Simulation summary

Ta3Cr2 (space group I4/mmm, #139) was studied in HSEsol, where its calculated band gap equals 0.0 eV.